Computed values

Formula  Symmetry  Method  Result  experiment
B9O  C2/m  DFT-r2SCAN  volume 7.3 Å³/atom  -
KZnBi  P6_3/mmc, #194  r2SCAN+rVV10  formation energy -0.36 eV/atom  -
HfBeC  P63/mmc  rev-vdW-DF2  formation energy -0.61 eV/atom  -
BiZnO2Cl  P2_1, #4  HSE06+D3  volume 19.3 Å³/atom  -
CsCl-type InN  -  DFT-r2SCAN  density 8.48 g/cm³; energy above competing phases 1210 meV/atom; cohesive energy 2.48 eV/atom; states at Fermi level 0.45 per eV per atom  InN (wurtzite, P63mc): density 6810 kg/m³ (300 K), cohesive energy 3.99 eV per atom
P  Pm-3m  optB86b-vdW  density 3.51 g/cm³; energy above competing phases 71 meV/atom; states at Fermi level 0.32 per eV per atom  P (yellow, I-43m): density 1.828 g/cm³
LiOH·H2O  Ama2  r2SCAN+rVV10  formation energy -1.37 eV/atom  LiOH(H2O) (C2/m): formation enthalpy -188.77 kcal/mol (single crystal, 298 K)
RbCuO2  Cmcm, #63  r2SCAN+rVV10  bulk modulus 40 GPa  -